First-principles data

compound	space group	system	method	remark	result
AgCrZrS4	P2/m	-	HSEsol	-	calculated VBM–CBM gap 1.11 eV
Ba2AgSb	Fm-3m	+1% biaxial strain in the (110) plane	PBE+D3(BJ)	-	E_strain 1.366 meV per atom; ⟨σ_∥⟩ (tension positive) 0.612 GPa
AgInS₂	R3̄m	-	SCAN	doubtful: it includes the strain energy of another functional's geometry	E_f -0.49 eV atom⁻¹
Na₂TaNbO₆	Pmm2	-	DFT-PBE	-	average volume per atom 12.7 Å^3/atom
ZnSnAs₂	P3m1	-	PET-OMat-S (machine-learned potential)	-	bulk modulus 50 GPa
Ba₃MnGaO₆	R3̄c	-	PBE+U	-	unit cell dimension a 10.28 Å; cell parameter along the c axis 11.22 Å
Zr2Ga6C	Fm-3m	-	PET-OMat-S (machine-learned potential)	without LO-TO splitting	top zone-centre optical mode 238 cm^-1
Y₂ScInN₄	R3m	-	SevenNet-l3i5 (machine-learned potential)	-	average volume per atom 13.6 Å^3/atom
rock-salt SrTe	-	-1% strain applied along the [111] axis	DFT-PBEsol	-	E_strain 0.531 meV per atom; σ (uniaxial, tension positive) -0.380 GPa
Ruddlesden-Popper Sr₂HfO₄	-	under biaxial strain of -1.6% in the (100) plane	HSE06@PBE	-	calculated VBM–CBM gap 5.46 eV
Al₂PSb	R3m	external pressure of 2 GPa	MACE-MPA-0 (machine-learned potential)	-	lowest zone-center optical phonon frequency (negative if imaginary) 75.46 cm^-1
CsNdTe2	R-3m	-	DFT-r2SCAN	not the ground state	DOS within ~0.2 eV of E_F 1.228 states/eV per atom; average electron speed at the Fermi level 1.119 10⁵ m/s; DOS spin polarization near E_F 98.01 %; max. atomic spin moment m_s 2.950 Bohr magnetons